Computed values

According to HISS, B incorporated on the Si sublattice in sinoite (disilicon dinitride oxide) (net spin moment: 1 μB for charge 0, 0 μB for charge -1) (remark: such values missed their lab check) has a PL FWHM (0 K, electron capture, initial charge 0) of 0.78 eV.
At the DFT-r2SCAN level, Cu_i at the Ga core of the Lomer edge dislocation in gallium phosphide (space group No. 216) (Burgers vector 1/2⟨110⟩, line along ⟨110⟩, glide plane (001), core structure: 5/7 ring, one defect per 15.4 Å of line) (remark: the crystal between the cell's cores is strongly sheared) shows a nearest-neighbor distance of Cu in bulk, q = +1 of 2.39 Å and a Löwdin atomic charge on Cu in the bulk (q = +1) of 0.88 e.
According to binary-encounter-Bethe (BEB) theory on G0W0 levels//ωB97X-D3(BJ), gaseous La(NH2)(OEt)2 (name: amidodiethoxolanthanum) (remark: not checked against measurements) has a rate coefficient for ionization by electron impact (Maxwell–Boltzmann distribution, k_BT_e = 2 eV) of 9.2e-16 m³/s, a rate coefficient for ionization by electron impact (Maxwell–Boltzmann distribution, k_BT_e = 3 eV) of 6.4e-15 m³/s, a rate coefficient for ionization by electron impact (Maxwell–Boltzmann distribution, k_BT_e = 5 eV) of 3.7e-14 m³/s and a rate coefficient for ionization by electron impact (Maxwell–Boltzmann distribution, k_BT_e = 10 eV) of 1.8e-13 m³/s.
According to r2SCAN-D4//rev-vdW-DF2, solid Co(hfac)2(H2O)2 (C2/c molecular crystal with 2 formula units in the primitive unit cell) (remark: the same calculation in rev-vdW-DF2 missed its lab check on differences between like compounds; melting and decomposition are ignored; this method overstates metal-organics' vapor pressures, on average over tenfold; the crystal has an imaginary mode; a very soft mode may overstate the entropy and pressure) has a decimal logarithm of the saturated vapour pressure in Pa at 25 °C of -8.9, a decimal logarithm of the saturated vapour pressure in Pa at 125 °C of -1.4, a decimal logarithm of the saturated vapour pressure in Pa at 175 °C of 1.1, a decimal logarithm of the saturated vapour pressure in Pa at 225 °C of 3.0 and a sublimation point at 1 Torr of 474 K.